When Rb₄CaP (space group P-3m1, trigonal) is calculated with DFT-r2SCAN, the bulk modulus is 5 GPa.

We ran DFT-r2SCAN on RuAl₃ (space group P4₂/mnm, tetragonal) and found that its density is 4.38 g/cm³, its energy above competing phases is 79 meV/atom and its cohesive energy is 4.79 eV/atom.

When ordered ZnTe₀.₅S₀.₅ (space group Pna2₁, orthorhombic) is calculated with r²SCANh, the electronic permittivity is 6.33, the lowest optical vibration at Γ is 54 cm⁻¹ and the highest vibration at Γ, with the longitudinal shift is 326 cm⁻¹.

We ran DFT-r2SCAN on Sc₂S₃ (10-1) (space group C2/m, monoclinic) and found that its surface energy is 0.4 J/m2.

When BaY2ReN5 (space group I4/mcm) is calculated with HSEsol, the calculated least direct gap is 0.71 eV, the calculated band gap with spin-orbit coupling is 0.64 eV, the density is 7.27 g/cm³ and the energy above competing phases is 119 meV/atom.

We ran r²SCAN+rVV10 on BaPr₂Cu₂ (space group Cmmm, orthorhombic) and found that its volume is 31 Å³/atom.

When VSe (space group P6₃/mmc, hexagonal) is calculated with DFT-r2SCAN, the highest vibration at Γ, without the longitudinal shift is 258 cm⁻¹, the share of the strongest infrared line in the strength of all is 53 %, the strength of the strongest infrared line is 108 km/mol per formula unit and the strength per volume of all the infrared lines is 5.57 km/mol per Å³.

We ran phonons at Γ and the response to a field (r²SCAN) on In₄S₃ (space group Pnnm, orthorhombic) (temperature: 600, bands: hse06, carriers: holes, doping: 19) and found that its static permittivity, as AMSET was given it is 24.0 and its polar phonon's effective energy is 19 meV.